Calculated properties

Task: estimate the DFT (r2SCAN) result for orthorhombic V3AuN (Cmmm, no. 65).
Answer: mean Bader effective charge QB of V 1.14 e, mean Bader effective charge QB of Au -1.58 e and mean Bader effective charge QB of N -1.85 e